## a single In adatom on Cu(110)
transition-state theory on r2SCAN+rVV10 results
remark: this method missed its lab check on barriers
rate constant k_hop(25 °C) per path, easiest direction: 3.9e+08 s⁻¹
rate constant k_hop(100 °C) per path, easiest direction: 2.1e+09 s⁻¹
rate constant k_hop(250 °C) per path, easiest direction: 1.4e+10 s⁻¹
rate constant k_hop(400 °C) per path, easiest direction: 3.9e+10 s⁻¹

## H adatom on Pd(111)
transition-state theory on PBEsol results
remark: the same calculation in r2SCAN+rVV10 missed its lab check on barriers; only a scale, as the barrier is under 3 kT
rate constant k_hop(400 °C) per path, easiest direction: 8e+11 s⁻¹